Within LAK with a full core hole on r2SCAN geometries, an O atom (neighbours Ga at 1.84 Å (which has 4 O), Zn at 2.00 Å (4 O), Zn at 2.10 Å (5 O), Zn at 2.22 Å (5 O)) in am-InGaZnO4 (melt-quench model no. 5, without defects, 1 eV smearing, energy calibration from the experimental ZnO peak position) (remark: such values missed their lab check; a learned potential made the glass) is found to have an onset of the O K-edge absorption (where the cross-section reaches 0.25 Mb) of 532.28 eV, a centroid of the O K-edge absorption (over 528 to 548 eV) of 538.47 eV, a peak energy of the O K-edge absorption (1st of 3 peaks) of 534.4 eV, a peak energy of the O K-edge absorption (2nd of 3 peaks) of 541.8 eV and a peak energy of the O K-edge absorption (3rd of 3 peaks) of 545.6 eV.

The reaction O-SiH(NMe2)2* + NH2 → O-SiH(NMe2)(NMeCH2)* + NH3 (hydrogen abstraction by a radical; following O-H* + SiH(NMe2)3 → O-SiH(NMe2)2* + HNMe2; the grafted Si is bonded to one O of the surface) on α-cristobalite SiO2(101) with a single-silanol density of 4.9 nm⁻² (1.63 nm² supercell) was studied in RPBE//r2SCAN+rVV10 (remark: not checked against measurements; no other adsorption site was searched), where its adsorption energy before reaction (negative if bound) equals -0.04 eV.